DFT results

Calculations on Mo-substitutional Si in freestanding ML 2H-MoS$_2$ with rev-vdW-DF2 (remark: a lower bound, as the guest's own compounds aren't counted; not checked against measurements) yield a formation energy when neutral (Mo-rich, with Si from diamond-structure Si) of 4.21 eV and a formation energy when neutral (S-rich, with Si from diamond-structure Si) of 1.53 eV. Calculations on W-site Y paired with a neighbouring S vacancy in free-standing ML 2H-WS$_2$ with rev-vdW-DF2 (remark: not checked against measurements) yield a formation energy when neutral (from hcp Y, bcc W and α-S) of 3.22 eV. With rev-vdW-DF2, we obtain for substitutional rhenium on the tungsten sublattice of a suspended 2H-WSe$_2$ monolayer at 2% compressive biaxial strain (remark: a lower bound, as the guest's own compounds aren't counted; not checked against measurements) a formation energy when neutral (W-rich, with Re from hcp Re) of 1.52 eV and a formation energy when neutral (Se-rich, with Re from hcp Re) of 0.08 eV. Calculations on Al adatom on a freestanding 2H-MoSe$_2$ monolayer with HSE06 (remark: depends on the cell's size; not checked against measurements) yield a formation energy when neutral (from fcc Al) of 2.22 eV. With rev-vdW-DF2, we obtain for an adatom of Au on free-standing monolayer 1T-PtSe2 (remark: not checked against measurements) a formation energy when neutral (from fcc Au) of 1.91 eV. With r2SCAN+rVV10, we obtain for substitutional Re on the B site (Re_B) in freestanding monolayer h-BN (remark: depends on the cell's size; a lower bound, as the guest's own compounds aren't counted; not checked against measurements) a formation energy when neutral (B-rich, with Re from hcp Re) of 8.90 eV and a formation energy when neutral (N-rich, with Re from hcp Re) of 6.21 eV. Calculations on an adsorbed H atom adjacent to vanadium substituting for Mo in an isolated 2H-MoTe$_2$ monolayer with rev-vdW-DF2 (remark: the same atoms are lower as another defect; a lower bound, as the guest's own compounds aren't counted; not checked against measurements) yield a formation energy when neutral (Mo-rich, with V from bcc V and H from H2 gas) of 0.63 eV and a formation energy when neutral (Te-rich, with V from bcc V and H from H2 gas) of 0.10 eV. Calculations on substitutional defect Mg_In in an unsupported InSe sheet one monolayer thick with rev-vdW-DF2 (remark: not checked against measurements) yield a formation energy when neutral (from hcp Mg and solid In) of -0.15 eV.